DFT results

We ran SevenNet-0 (machine-learned potential) on ordered Mn2FeSi0.5Ge2.5 [Immm] and found that its formation energy from the elements is -0.17 eV atom⁻¹. We ran GW (G₀W₀@HSE06) on CaTlInBr4 [Cm] and found that its computed band gap E_g is 4.56 eV. When PbSnSTe [P21/m] is calculated with SOGGA11, the cell volume per atom is 27.8 A^3/atom. We ran rVV10 on ordered AlTeBr0.5I0.5 [P1] and found that its cell parameter a is 4.129 Å, its unit-cell parameter b is 6.625 Å, its lattice parameter c is 8.142 Å, its D_calc is 3.992 g/cm3, its mean nearest-neighbor separation is 2.508 Å and its mean nearest-neighbour (NN) separation for bromine is 2.305 Å.